short-circuited metal-ferroelectric-metal capacitor of P4mm PbTiO3(001) with RuO2-terminated SrRuO3(001) as the metal, 17 cation planes thick, ending in PbO, cubic perovskite SrRuO3 strained to fit the film, abrupt single-domain model, with Ba in place of all the outermost cations at its top interface, polarized toward the top interface, at the interface that the polarization points toward; r2SCAN+rVV10 (remark: not checked against measurements); interface distance d from the film's terminal cations to the electrode's first atomic layer 1.93 angstrom; buckling Δz of the first electrode plane 0.02 angstrom; Bader charge per unit area of the electrode half nearer the interface -2.36 e/nm²; mean QTAIM charge of the outermost O atoms in the film -1.22 e; signed distance from the film's outermost cation plane to its outermost oxygen atom (outward positive) -0.21 angstrom
short-circuited metal-ferroelectric-metal capacitor of P4mm PbTiO3(001) with MoO2-terminated SrMoO3(001) as the metal, 17 cation planes thick, ending in PbO, cubic perovskite SrMoO3 strained to fit the film, abrupt single-domain model, at the interface that the polarization points away from; r2SCAN+rVV10 (remark: not checked against measurements); interface distance d from the film's terminal cations to the electrode's first atomic layer 2.39 angstrom; buckling Δz of the first electrode plane 0.10 angstrom; Bader charge per unit area of the electrode half nearer the interface 1.19 e/nm²; mean QTAIM charge of the outermost O atoms in the film -1.16 e; signed distance from the film's outermost cation plane to its outermost oxygen atom (outward positive) 0.38 angstrom
polar Pca2_1 Hf0.5Zr0.5O2(001) slab between the (110) faces of two tungsten electrodes shorted together, 8 cation planes thick, ordered alloy, bcc W strained to fit the film, abrupt single-domain model, polarization counted from cubic fluorite, with 1/2 N added for each outermost cation at its top interface, polarized toward the top interface, at the interface that the polarization points toward; r2SCAN+rVV10 (remark: not checked against measurements); interface distance d from the film's terminal cations to the electrode's first atomic layer 2.66 angstrom; buckling Δz of the first electrode plane 0.58 angstrom; Bader charge per unit area of the electrode half nearer the interface 4.36 e/nm²; mean QTAIM charge of the outermost N atoms in the film -1.48 e; mean QTAIM charge of the outermost O atoms in the film -1.26 e; signed distance from the film's outermost cation plane to its outermost nitrogen atom (outward positive) 1.47 angstrom
(0001)-oriented wurtzite GaN between short-circuited hafnium-terminated HfN(111) electrodes, 8 cation planes thick, rock-salt HfN strained to fit the film, single domain, at the interface that the polarization points toward; r2SCAN+rVV10 (remark: not checked against measurements; an interface reacted; the film reconstructed here); interface distance d from the film's terminal cations to the electrode's first atomic layer 2.94 angstrom; buckling Δz of the first electrode plane 0.00 angstrom; Bader charge per unit area of the electrode half nearer the interface 14.55 e/nm²; mean QTAIM charge of the outermost N atoms in the film -1.69 e; signed distance from the film's outermost cation plane to its outermost nitrogen atom (outward positive) 1.91 angstrom
(0001)-oriented wurtzite Al0.75Sc0.25N between short-circuited nitrogen-terminated TaN(111) electrodes, interface with P oriented into the electrode, 8 cation planes in the film, ordered zigzag chains of minority cations, film's in-plane lattice imposed on NaCl-type TaN, abrupt monodomain model; r2SCAN+rVV10 (remark: not checked against measurements; an electrode reconstructed); interface distance d from the film's terminal cations to the electrode's first atomic layer 1.95 angstrom; buckling Δz of the first electrode plane 0.14 angstrom; Bader charge per unit area of the electrode half nearer the interface -4.73 e/nm²; mean QTAIM charge of the outermost N atoms in the film -2.25 e; signed distance from the film's outermost cation plane to its outermost nitrogen atom (outward positive) -0.51 angstrom
MFM capacitor at 0 V (ferroelectric: tetragonal P4mm PbTiO3 (001), both electrodes: Pt (001)), 25 cation planes thick, ending in TiO2, fcc Pt strained to fit the film, abrupt single-domain model, at the interface that the polarization points toward; r2SCAN+rVV10 (remark: not checked against measurements); interface distance d from the film's terminal cations to the electrode's first atomic layer 2.06 angstrom; buckling Δz of the first electrode plane 0.00 angstrom; Bader charge per unit area of the electrode half nearer the interface -2.07 e/nm²; mean QTAIM charge of the outermost O atoms in the film -1.19 e; signed distance from the film's outermost cation plane to its outermost oxygen atom (outward positive) -0.41 angstrom
a shorted capacitor of wurtzite ZnO (0001) between Ir(111) electrodes, 8 cation planes thick, fcc Ir strained to fit the film, abrupt single-domain model, at the interface that the polarization points toward; r2SCAN+rVV10 (remark: not checked against measurements); interface distance d from the film's terminal cations to the electrode's first atomic layer 2.37 angstrom; buckling Δz of the first electrode plane 0.05 angstrom; Bader charge per unit area of the electrode half nearer the interface -2.01 e/nm²; mean QTAIM charge of the outermost O atoms in the film -1.24 e; signed distance from the film's outermost cation plane to its outermost oxygen atom (outward positive) -0.71 angstrom
(0001)-oriented wurtzite Al0.67Sc0.33N between short-circuited titanium-terminated TiN(111) electrodes, 8 cation planes thick, ordered alloy with zigzag chains of the rarer cation, at -1% biaxial strain, rock-salt TiN strained to fit the film, abrupt single-domain model, at the interface that the polarization points away from; r2SCAN+rVV10 (remark: not checked against measurements; the electrode is strained by up to 6.5%); interface distance d from the film's terminal cations to the electrode's first atomic layer 2.48 angstrom; buckling Δz of the first electrode plane 0.07 angstrom; Bader charge per unit area of the electrode half nearer the interface 6.15 e/nm²; mean QTAIM charge of the outermost N atoms in the film -2.18 e; signed distance from the film's outermost cation plane to its outermost nitrogen atom (outward positive) 0.87 angstrom